Calculated properties

formula  system  functional  remark  ¹⁷O quadrupole coupling C_Q (eQV_zz/h) [MHz]  quadrupole asymmetry parameter η
low-density amorphous InGaZnO4 (4.75 g/cm³)  O atom (bonded to 2 In and 1 Ga at 1.82 to 2.11 Å) (the higher in coupling of 2 such), defect-free, quenched sample 5  r2SCAN  such values missed their lab check; a learned potential made the glass  5.26  0.53